First-principles data

Crystal	System	Method	Remark	Result
reaction MoCp(CO)2(NO)* → Mo(CO)2(NO)* + (Cp)* on Mo(110)	-	harmonic transition-state theory on RPBE//rev-vdW-DF2	it probably has a faster way to split; DFT didn't follow the whole path	log10 of the forward rate constant in s⁻¹ at 200 °C -15.0; log10 of the forward rate constant in s⁻¹ at 300 °C -10.0; log10 of the forward rate constant in s⁻¹ at 400 °C -6.4; log10(k_rev/s⁻¹) at 300 °C, per site at unit coverages -7.1; log10 of the reactive sticking coefficient at 300 °C -0.2
reaction Co(tmeda)Cl2* → Co(tmeda)Cl* + Cl* on Co/Si-terminated CoSi(100)	tmeda: tetramethylethylenediamine	harmonic transition-state theory on rev-vdW-DF2	this method missed its lab check on barriers	log10 of the forward rate constant in s⁻¹ at 200 °C 11.0; log10 of the forward rate constant in s⁻¹ at 300 °C 11.5; log10 of the forward rate constant in s⁻¹ at 400 °C 11.7; log10(k_rev/s⁻¹) at 300 °C, per site at unit coverages 13.1; log10 of the reactive sticking coefficient at 300 °C 0.0
PtSi(011) surface reaction cyclo[CH₂CH₂CH₂CH₂CH₂CH₂CH₂CH]* → cyclo[CH₂CH₂CH₂CH₂CH₂CH₂CHCH]* + H* (silicon termination, unit cell with b < a < c)	-	harmonic transition-state theory on RPBE//rev-vdW-DF2	-	log10 of the forward rate constant in s⁻¹ at 200 °C -0.7; log10 of the forward rate constant in s⁻¹ at 300 °C 1.7; log10 of the forward rate constant in s⁻¹ at 400 °C 3.4; log10(k_rev/s⁻¹) at 300 °C, per site at unit coverages -1.4
dissociation of adsorbed AlH₃Cl into AlH₂Cl* and H* on Al-terminated RuAl(100)	-	harmonic transition-state theory on rev-vdW-DF2	this method missed its lab check on barriers	log10 of the forward rate constant in s⁻¹ at 200 °C 3.8; log10 of the forward rate constant in s⁻¹ at 300 °C 5.6; log10 of the forward rate constant in s⁻¹ at 400 °C 6.9; log10(k_rev/s⁻¹) at 300 °C, per site at unit coverages 9.6
transfer of one hydrogen atom from adsorbed (CH₃)₃CNH to the Mo/N-terminated β-Mo₂N(001) surface to leave adsorbed (CH₃)₃CN	-	harmonic transition-state theory on RPBE//rev-vdW-DF2	-	log10 of the forward rate constant in s⁻¹ at 200 °C 4.8; log10 of the forward rate constant in s⁻¹ at 300 °C 6.4; log10 of the forward rate constant in s⁻¹ at 400 °C 7.5; log10(k_rev/s⁻¹) at 300 °C, per site at unit coverages 1.9
cyclo[CCCH₂CH₂CH(O)CHCH₂CH₂]* → cyclo[CCCH₂CH₂CCH(O)CH₂CH₂]* + H* on Ir(211)	-	harmonic transition-state theory on RPBE//rev-vdW-DF2	-	log10 of the forward rate constant in s⁻¹ at 200 °C 0.5; log10 of the forward rate constant in s⁻¹ at 300 °C 2.7; log10 of the forward rate constant in s⁻¹ at 400 °C 4.2; log10(k_rev/s⁻¹) at 300 °C, per site at unit coverages 5.5
RhF₆* + B* → RhF₅* + BF* step on the (111) surface of Rh	-	harmonic transition-state theory on r2SCAN+rVV10//rev-vdW-DF2	the same calculation in rev-vdW-DF2 missed its lab check on barriers; the energy of spin polarization is rev-vdW-DF2's; the slab's lower magnetic state isn't used	log10 k_fwd (s⁻¹ per site, unit coverages) at 200 °C 7.4; log10 k_fwd (s⁻¹ per site, unit coverages) at 300 °C 8.3; log10 k_fwd (s⁻¹ per site, unit coverages) at 400 °C 8.9; log10(k_rev/s⁻¹) at 300 °C, per site at unit coverages -22.0
reaction MoCp2* + H* → Mo(Cp)* + CpH* on Si-terminated tetragonal MoSi2(112)	-	harmonic transition-state theory on r2SCAN+rVV10//rev-vdW-DF2	the same calculation in rev-vdW-DF2 missed its lab check on barriers; the surface itself rearranges; the saddle is only one stage's, and another may be higher; DFT didn't follow the whole path	log10 k_fwd (s⁻¹ per site, unit coverages) at 200 °C -1.2; log10 k_fwd (s⁻¹ per site, unit coverages) at 300 °C 1.3; log10 k_fwd (s⁻¹ per site, unit coverages) at 400 °C 3.0; log10(k_rev/s⁻¹) at 300 °C, per site at unit coverages -15.9
reaction Al(CH3CH(CH2)CH3)2(CH3CH(CH3)O)* → Al(CH3CH(CH2)CH3)(CH3CH(CH3)O)* + CH3CH(CH2)CH3* on Al-terminated γ-TiAl(110)	-	harmonic transition-state theory on RPBE//rev-vdW-DF2	-	log10 of the forward rate constant in s⁻¹ at 200 °C 11.8; log10 of the forward rate constant in s⁻¹ at 300 °C 12.0; log10 of the forward rate constant in s⁻¹ at 400 °C 12.1; log10(k_rev/s⁻¹) at 300 °C, per site at unit coverages 6.4; log10 of the reactive sticking coefficient at 300 °C -5.8
reaction Ru(C6H6)(chd)* → Ru(C6H6)* + chd* on Ru(0001) precovered with 7.5 NH per nm²	1.59 nm² cell, chd: 1,3-cyclohexadiene	harmonic transition-state theory on RPBE//rev-vdW-DF2	DFT didn't follow the whole path; may be too fast, as any rise to the separated fragments isn't counted; the reactant is unbound in this method, so this means little	log10 of the forward rate constant in s⁻¹ at 200 °C -15.9; log10 of the forward rate constant in s⁻¹ at 300 °C -10.8; log10 of the forward rate constant in s⁻¹ at 400 °C -7.2
dissociation of adsorbed CH₂CHCHC into CHCHCHC* and H* on Si-terminated NbSi₂(101̄2)	-	harmonic transition-state theory on RPBE//rev-vdW-DF2	-	log10 of the forward rate constant in s⁻¹ at 200 °C 6.6; log10 of the forward rate constant in s⁻¹ at 300 °C 7.8; log10 of the forward rate constant in s⁻¹ at 400 °C 8.6; log10(k_rev/s⁻¹) at 300 °C, per site at unit coverages 4.5
the reaction CH3CHCH2* → CH2CHCH2* + H* on Ni(111)	-	harmonic transition-state theory on r2SCAN+rVV10//rev-vdW-DF2	the same calculation in rev-vdW-DF2 missed its lab check on barriers	log10 of the forward rate constant in s⁻¹ at 200 °C 8.0; log10 of the forward rate constant in s⁻¹ at 300 °C 8.9; log10 of the forward rate constant in s⁻¹ at 400 °C 9.5; log10(k_rev/s⁻¹) at 300 °C, per site at unit coverages 5.4; log10 of the reactive sticking coefficient at 300 °C 0.0
reaction CuI* + BH2* → Cu* + BH2I* on Cu(111)	-	harmonic transition-state theory on optB88-vdW//rev-vdW-DF2	the same calculation in rev-vdW-DF2 missed its lab check on barriers; no saddle was found on the path; a reactant or product has no intact minimum	log10 k_fwd (s⁻¹ per site, unit coverages) at 200 °C 10.1; log10 k_fwd (s⁻¹ per site, unit coverages) at 300 °C 10.7; log10 k_fwd (s⁻¹ per site, unit coverages) at 400 °C 11.1
the reaction Ti(C2H4)CpCl2* → TiCpCl2* + C2H4* on Al-terminated Al3Ti(110)	-	harmonic transition-state theory on optB88-vdW//rev-vdW-DF2	the same calculation in rev-vdW-DF2 missed its lab check on barriers	log10 of the forward rate constant in s⁻¹ at 200 °C 8.5; log10 of the forward rate constant in s⁻¹ at 300 °C 9.6; log10 of the forward rate constant in s⁻¹ at 400 °C 10.3; log10(k_rev/s⁻¹) at 300 °C, per site at unit coverages 4.9
dissociation of adsorbed WO₂I₂ into adsorbed WOI₂ and O on W(110)	-	harmonic transition-state theory on r2SCAN+rVV10//rev-vdW-DF2	the same calculation in rev-vdW-DF2 missed its lab check on barriers	log10 of the forward rate constant in s⁻¹ at 200 °C 6.6; log10 of the forward rate constant in s⁻¹ at 300 °C 7.7; log10 of the forward rate constant in s⁻¹ at 400 °C 8.5; log10(k_rev/s⁻¹) at 300 °C, per site at unit coverages 3.7; log10 of the reactive sticking coefficient at 300 °C 0.0
reaction Al(N(CH3)2)(EtCp)* → Al(EtCp)* + N(CH3)2* on Al/Co-terminated CoAl(110)	-	harmonic transition-state theory on RPBE//rev-vdW-DF2	-	log10 of the forward rate constant in s⁻¹ at 200 °C 6.3; log10 of the forward rate constant in s⁻¹ at 300 °C 7.5; log10 of the forward rate constant in s⁻¹ at 400 °C 8.4; log10(k_rev/s⁻¹) at 300 °C, per site at unit coverages 5.1
surface reaction C₂H₆_ads → C₂H₅_ads + H_ads on RhAl(110), Al/Rh termination	-	harmonic transition-state theory on optB88-vdW//rev-vdW-DF2	the same calculation in rev-vdW-DF2 missed its lab check on barriers	log10 of the forward rate constant in s⁻¹ at 200 °C 3.5; log10 of the forward rate constant in s⁻¹ at 300 °C 5.0; log10 of the forward rate constant in s⁻¹ at 400 °C 6.0; log10(k_rev/s⁻¹) at 300 °C, per site at unit coverages 8.4; log10 of the reactive sticking coefficient at 300 °C -6.8
surface reaction CH₂NH_ads → CHNH_ads + H_ads on Al₃Sc(111), Al/Sc termination	-	harmonic transition-state theory on RPBE//rev-vdW-DF2	-	log10 of the forward rate constant in s⁻¹ at 200 °C 6.5; log10 of the forward rate constant in s⁻¹ at 300 °C 7.6; log10 of the forward rate constant in s⁻¹ at 400 °C 8.4; log10(k_rev/s⁻¹) at 300 °C, per site at unit coverages 8.4; log10 of the reactive sticking coefficient at 300 °C 0.0
the reaction cyclo[C(CH2)CCHCHCH]* → cyclo[C(CH2)CCCHCH]* + H* on Sc/Si-terminated ScSi(010) (axes c < a < b)	-	harmonic transition-state theory on rev-vdW-DF2	this method missed its lab check on barriers	log10 of the forward rate constant in s⁻¹ at 200 °C -0.5; log10 of the forward rate constant in s⁻¹ at 300 °C 1.9; log10 of the forward rate constant in s⁻¹ at 400 °C 3.6; log10(k_rev/s⁻¹) at 300 °C, per site at unit coverages 2.3
SiHN(C(CH₃)(NCH₃))(CH₃)* → Me-amd* + SiH* on the Si-terminated CoSi₂(111) surface	Me-amd: N,N'-dimethylacetamidinate	harmonic transition-state theory on optB88-vdW//rev-vdW-DF2	the same calculation in rev-vdW-DF2 missed its lab check on barriers	log10 of the forward rate constant in s⁻¹ at 200 °C 1.0; log10 of the forward rate constant in s⁻¹ at 300 °C 3.0; log10 of the forward rate constant in s⁻¹ at 400 °C 4.5; log10(k_rev/s⁻¹) at 300 °C, per site at unit coverages 4.6
the reaction Zr(CH3NCH2)(N(CH3)2)* → Zr(N(CH3)2)* + CH3NCH2* on Si-terminated ZrSi2(021) (axes c < a < b)	-	harmonic transition-state theory on optB88-vdW//rev-vdW-DF2	the same calculation in rev-vdW-DF2 missed its lab check on barriers; the saddle has no imaginary mode on a rigid slab	log10 of the forward rate constant in s⁻¹ at 200 °C 1.6; log10 of the forward rate constant in s⁻¹ at 300 °C 3.6; log10 of the forward rate constant in s⁻¹ at 400 °C 5.0; log10(k_rev/s⁻¹) at 300 °C, per site at unit coverages 4.4
the reaction Ni(C2H5)Cl* → Ni(C2H4)Cl* + H* on Al/Ni-terminated NiAl(110)	-	harmonic transition-state theory on r2SCAN+rVV10//rev-vdW-DF2	the same calculation in rev-vdW-DF2 missed its lab check on barriers; the barrier may be too low, as DFT didn't follow the whole path	log10 of the forward rate constant in s⁻¹ at 200 °C 8.3; log10 of the forward rate constant in s⁻¹ at 300 °C 9.1; log10 of the forward rate constant in s⁻¹ at 400 °C 9.6; log10(k_rev/s⁻¹) at 300 °C, per site at unit coverages 6.5
SiCl₃F* -> SiCl₂F* + Cl* on IrSi(011) with Si termination, in the b < a < c setting	-	harmonic transition-state theory on RPBE//rev-vdW-DF2	the reactant is unbound in this method, so this means little	log10 of the forward rate constant in s⁻¹ at 200 °C 0.9; log10 of the forward rate constant in s⁻¹ at 300 °C 2.9; log10 of the forward rate constant in s⁻¹ at 400 °C 4.3
reaction W(CH3C(CH2)(CH3)N)((CH3)3CN)* → W((CH3)3CN)* + CH3C(CH2)(CH3)N* on Si-terminated tetragonal WSi2(112)	-	harmonic transition-state theory on r2SCAN+rVV10//rev-vdW-DF2	the same calculation in rev-vdW-DF2 missed its lab check on barriers; the saddle has no imaginary mode on a rigid slab	log10 of the forward rate constant in s⁻¹ at 200 °C -5.5; log10 of the forward rate constant in s⁻¹ at 300 °C -2.3; log10 of the forward rate constant in s⁻¹ at 400 °C 0.0; log10(k_rev/s⁻¹) at 300 °C, per site at unit coverages -0.7
reaction chd* → cyclo[CH2CHCHCHCHCH]* + H* on Si-terminated C54-TiSi2(111)	chd: 1,3-cyclohexadiene	harmonic transition-state theory on RPBE//rev-vdW-DF2	the reactant is unbound in this method, so this means little	log10 of the forward rate constant in s⁻¹ at 200 °C 7.3; log10 of the forward rate constant in s⁻¹ at 300 °C 8.5; log10 of the forward rate constant in s⁻¹ at 400 °C 9.3
surface reaction Ta(CH₃O)(NH₃)(ads) → Ta(CH₃OH)(NH₂)(ads) on N-terminated ε-TaN(101̄1)	-	harmonic transition-state theory on RPBE//rev-vdW-DF2	-	log10 of the forward rate constant in s⁻¹ at 200 °C 0.2; log10 of the forward rate constant in s⁻¹ at 300 °C 2.2; log10 of the forward rate constant in s⁻¹ at 400 °C 3.7; decadic logarithm of the backward rate coefficient in s⁻¹ at 300 °C 9.5
surface reaction SiI₂CH₂CHCH₂* → SiICH₂CHCH₂* + I* on the Si-terminated MnP-type RhSi(011) surface (axes b < a < c)	-	harmonic transition-state theory on RPBE//rev-vdW-DF2	no saddle, as the path falls straight to the products	log10 of the forward rate constant in s⁻¹ at 200 °C 10.1; log10 of the forward rate constant in s⁻¹ at 300 °C 10.6; log10 of the forward rate constant in s⁻¹ at 400 °C 10.9; log10(k_rev/s⁻¹) at 300 °C, per site at unit coverages 8.1